{"compound": "NpScTl₂Se₄", "space_group": "P2/m", "method": "r²SCAN+rVV10", "mean electron effective mass [m_e]": 1.00}
{"compound": "CdRb₂GeBr₆", "space_group": "R-3", "method": "r²SCAN+rVV10", "mean electron effective mass [m_e]": 0.31}